First-principles data

* bare (111) face of copper, tris(dimethylamino)silane adsorbed, 0.88 nm² cell, gas at 10 Pa: transition-state theory on rev-vdW-DF2//r2SCAN+rVV10 (remark: this method missed its lab check on desorption) log10 of the equilibrium fractional coverage by the intact molecule, ignoring reactions (250 °C) -8.2
* O-bound tris(dimethylamido)molybdenum fragment from the reaction of Mo(NMe2)4 with surface O-H (byproduct HNMe2) on amorphous Al₂O₃ having 7.2 OH per nm², H2 adsorbed, 1.11 nm² cell, gas at 10 Pa: transition-state theory on rev-vdW-DF2//r2SCAN+rVV10 (remark: not checked against measurements; a structure isn't fully relaxed; its electronic state is in doubt; one patch of a glass that a learned potential made; the precursor's own reaction is doubtful; the slab has a lower form) log10 of the equilibrium fractional coverage by the intact molecule, ignoring reactions (250 °C) -9.8
* amorphous Si₃N₄ surface with 4.3 NH₂ nm⁻² and 4.3 NH nm⁻², octylphosphonic acid adsorbed, 2.33 nm² cell, gas at 10 Pa: transition-state theory on ωB97M-V//r2SCAN+rVV10 (remark: not checked against measurements; one patch of a glass that a learned potential made; the slab has a lower form) log10 of the equilibrium fractional coverage by the intact molecule, ignoring reactions (250 °C) -0.5
* model native oxide of W: a-WO₃, 4.1 OH nm⁻², MoO2Cl2 adsorbed on a full inhibitor layer of ethanol (bound by EtOH + OH* → C2H5O* + H2O; 3.4 per nm²), less one molecule per cell,, 1.46 nm² cell, gas at 10 Pa: transition-state theory on optB88-vdW//r2SCAN+rVV10 (remark: not checked against measurements; one patch of a glass that a learned potential made; with estimated vibrations) log10 of the equilibrium fractional coverage by the intact molecule, ignoring reactions (400 °C) -8.2
* methylated amorphous SiO2 (a model of SiOCH), with 2.8 Si-CH3 and 1.4 OH per nm², carrying the product of O-H* + RuCpEt(CO)2 → O-RuEt(CO)2* + CpH, H2 adsorbed, 1.45 nm² cell, gas at 10 Pa: transition-state theory on r2SCAN+rVV10 (remark: not checked against measurements; one patch of a glass that a learned potential made; the adsorbed molecule has a nearly broken bond; the slab may have a lower form) log10 of the equilibrium fractional coverage by the intact molecule, ignoring reactions (250 °C) -10.3
* amorphous HfO2 with 6.7 OH per nm², tetrakis(dimethylamido)hafnium adsorbed on a full inhibitor layer of butylamine (bound by BuNH2 + OH* → C4H10N* + H2O; 4.2 per nm²), 1.19 nm² cell, gas at 10 Pa: transition-state theory on HSE06-D3(BJ)//r2SCAN+rVV10 (remark: not checked against measurements; one patch of a glass that a learned potential made; with estimated vibrations) log10 of the equilibrium fractional coverage by the intact molecule, ignoring reactions (250 °C) -8.6
* Si(100)-(2×1), with one NH2 and one H on each dimer, and every NH2 on the same side of the row, (dimethylamino)trimethylsilane adsorbed, 1.18 nm² cell, gas at 10 Pa: transition-state theory on HSE06-D3(BJ)//r2SCAN+rVV10 (remark: not checked against measurements) log10 of the equilibrium fractional coverage by the intact molecule, ignoring reactions (250 °C) -8.1
* bare (110) face of tungsten, HfI4 adsorbed on a full inhibitor layer of trimethoxy(propyl)silane (bound by Si(nPr)(OMe)3 → SiC5H13O2* + CH2O* + ½ H2; 2.0 per nm²), 1.48 nm² cell, gas at 10 Pa: transition-state theory on r2SCAN+rVV10 (remark: not checked against measurements; with estimated vibrations) log10 of the equilibrium fractional coverage by the intact molecule, ignoring reactions (250 °C) -8.0
* hydroxylated monoclinic ZrO2(-111), with 4.5 bridging OH per nm², bis(cyclopentadienyl)dimethylhafnium adsorbed, 1.33 nm² cell, gas at 10 Pa: transition-state theory on rev-vdW-DF2//r2SCAN+rVV10 (remark: not checked against measurements; includes a rearrangement of the surface) log10 of the equilibrium fractional coverage by the intact molecule, ignoring reactions (250 °C) -6.4
* amorphous Ta₂O₅ with 4.7×10¹⁴ OH/cm², tetrakis(dimethylamido)hafnium adsorbed on a full inhibitor layer of acetylacetone (enol) (bound by Hacac + OH* → C5H7O2* + H2O; 3.1 per nm²), less one molecule per cell,, 1.27 nm² cell, gas at 10 Pa: transition-state theory on HSE06-D3(BJ)//r2SCAN+rVV10 (remark: not checked against measurements; one patch of a glass that a learned potential made; the slab has a lower form; with estimated vibrations) log10 of the equilibrium fractional coverage by the intact molecule, ignoring reactions (250 °C) -14.3
* bare (0001) face of ruthenium, HfCl4 adsorbed on a full inhibitor layer of pivalic acid (bound by tBuCOOH → C5H9O2* + ½ H2; 3.8 per nm²), less one molecule per cell,, 1.57 nm² cell, gas at 10 Pa: transition-state theory on optB88-vdW//r2SCAN+rVV10 (remark: not checked against measurements; it binds more strongly between the inhibitors; with estimated vibrations) log10 of the equilibrium fractional coverage by the intact molecule, ignoring reactions (250 °C) -6.9
* amorphous Si2N2O with 1.7 NH2, 3.4 OH and 3.4 NH per nm², SiCl4 adsorbed, 1.18 nm² cell, gas at 10 Pa: transition-state theory on r2SCAN+rVV10 (remark: not checked against measurements; one patch of a glass that a learned potential made; the slab has a lower form) log10 of the equilibrium fractional coverage by the intact molecule, ignoring reactions (250 °C) -8.2